- amorphous HfO2 with 6.7 OH per nm², reaction [C5HF6O2]* + HfCl4 → Cl* + [C5HF6O2]HfCl3* at a full inhibitor layer of hexafluoroacetylacetone (enol) (bound by Hhfac + OH* → C5HO2F6* + H2O; 2.5 per nm²), 1.19 nm² cell: ωB97M-V//r2SCAN+rVV10 (remark: not checked against measurements; in the adsorbed product the ligand only bridges to the surface; one patch of a glass that a learned potential made) energy change of reaction from isolated reactants to adsorbed products -1.19 eV